| crystal | symmetry | system | method | remark | result |
|---|---|---|---|---|---|
| diamond cubic Si | Fd-3m | Ge on Si's site next to interstitial C, charge 0, Cs symmetry, local vibrational mode: the 2nd highest of 2, mainly a stretch of Si-C | HSE06 at r2SCAN's lattice | - | harmonic wavenumber (64-site cell, one k-point) 956 cm-1 |
| β-Si3N4(0001) with 6.0 NH2 and 6.0 NH per nm² | - | band of the rock of NH2 bonded to Si (9 modes per cell), 1.5 nm² cell | rev-vdW-DF2 | such values missed their lab check in r2SCAN+rVV10 | harmonic wavenumber (intensity-weighted mean) 859 cm-1 |
| 4H-silicon carbide | - | C_i, 4H polytype, charge -1, Cs symmetry, local vibrational mode: the 2nd highest of 4 | HSE06 at r2SCAN's lattice | - | harmonic wavenumber 1053 cm-1 |
| alpha-quartz silica | - | C_Si-Ge_Si associate, charge +1, C1 symmetry, local vibrational mode: the highest of 2 | r2SCAN meta-GGA | its lab check passed, but had no case like this | harmonic wavenumber 1522 cm-1; harmonic wavenumber (¹³C in place of ¹²C at the defect's C) 1482 cm-1; harmonic wavenumber (¹⁸O in place of ¹⁶O at an O 1.28 Å from the defect's C) 1506 cm-1 |
| monoclinic HfO2 | P21/c | C on O's site next to Lu on Hf's site, charge +2, at a 3-fold site of O, C1 symmetry, local vibrational mode: the highest of 2, mainly a stretch of O-C | RPBE at r2SCAN's lattice | its lab check passed, but had no case like this | harmonic wavenumber 1055 cm-1 |
| alpha-aluminum oxide | R-3c | Zr_Al-H_i associate, charge -2, C3 symmetry, local vibrational mode: the highest of 2, an asymmetric Al-H-Zr stretch | r2SCAN meta-GGA | rough, as the stretch pulls hard on its neighbours | harmonic wavenumber 2414 cm-1; harmonic wavenumber (D in place of the defect's H) 1717 cm-1 |
| β-gallium(III) oxide | - | Be_Ga-C_O associate, charge +3, at a 6-fold site of Ga and a 4-fold site of O, C1 but nearly Cs symmetry, local vibrational mode: the 3rd highest of 3, mainly a stretch of O-Be | PBEsol at r2SCAN's lattice | its lab check passed, but had no case like this | harmonic wavenumber 885 cm-1 |
| clean Si0.5Ge0.5(001)-2×1 | - | band of the Si-H stretch of SiH3 bonded to Si (one mode per cell) at the reacting site after the step SiH4(g) → SiH3* + H* (at the two atoms of one dimer (bare Si and bare Si)), A_cell = 2.5 nm² | r2SCAN+rVV10 | the product may have lower forms | harmonic wavenumber 2206 cm-1; anharmonic wavenumber (Morse estimate) 2129 cm-1; harmonic wavenumber with D in place of H 1593 cm-1 |